First-principles data

A neutral Li_i center in Li2TaNbO6 (space group R3, No. 146) (vs. pure elements, 40 atoms/cell) was studied in DFT (PBEsol), where its formation energy E_f equals -0.6 eV.